Computed values

HISS run on BaPd2SnSb (P2_1/m, No. 11), (010) slab, film thickness 9.3 Å finished: workfunction = 3.98 eV
PBEsol run on GaAl7As4Sb4 (R3, No. 146), neutral aluminum vacancy defect (VAl) (site 2 of 3), supercell size: 32 atoms finished: computed E_LUMO − E_HOMO = 0.000 eV
PBEsol run on NaRhS2 (P-3m1), (11-20) surface, 10.8 Å film finished: VBM depth below vacuum = 4.58 eV
PBEsol run on Au8CuIn2 (Immm), (001) surface, 17.7 Å film finished: density of states within about 0.2 eV of the Fermi energy = 0.337 states/eV per atom
SevenNet-l3i5 (machine-learned potential) run on CoFe2Se4 (C2/m, No. 12), (010) slab, film thickness 8.7 Å finished: surface energy σ = 0.46 J/m^2
r²SCAN run on TaAl (P6_3/mmc, No. 194) finished: volume = 17.0 A^3/atom
HSE12s run on SrNiCuZn (R3m, No. 160) finished: density of states within about 0.4 eV of the Fermi energy = 0.372 states/eV per atom
HSE06+D3(BJ) run on 1T-titanium(IV) selenide, magnesium substituting for titanium (MgTi), substitution level 1/9 finished: density of states within about 0.4 eV of the Fermi energy = 0.194 states/eV per atom
r²SCAN run on scheelite-type calcium tungsten oxide, (101) slab, film thickness 4.7 Å finished: electron affinity χ = 2.13 eV
HSE06 run on Ta2NbMoSe8 (P-6m2, No. 187) finished: density of states within about 0.4 eV of the Fermi energy = 0.434 states/eV per atom
MS0 run on HgGeSe (P3m1, No. 156), (11-20) slab, film thickness 7.9 Å finished: electron affinity χ = 3.94 eV
PBEsol run on Nb3WCN3 (P3m1), (11-20) surface, 5.9 Å film finished: surface energy σ = 3.32 J/m^2
HSE12 run on Mo7Ag (P4/mmm, No. 123), neutral antisite silver on the molybdenum sublattice (AgMo) (site 3 of 3), supercell size: 32 atoms finished: density of states within about 0.4 eV of the Fermi energy = 0.580 states/eV per atom
mBEEF run on ZrPdAg (P6_3/mmc, No. 194), neutral antisite zirconium on the palladium sublattice (ZrPd), supercell size: 36 atoms finished: density of states within about 0.4 eV of the Fermi energy = 0.716 states/eV per atom
optB86b-vdW run on orthorhombic LaInO3 (Pnma), Rh substituting for In, 1 in 8 (remark: doubtful: it includes the strain energy of another functional's geometry) finished: ΔE_sub = 2.09 eV
r²SCAN run on Sn4Hg2SeS2Te3 (Pm) (remark: doubtful) finished: hole effective mass m_h* harmonically averaged over directions = 0.345 m₀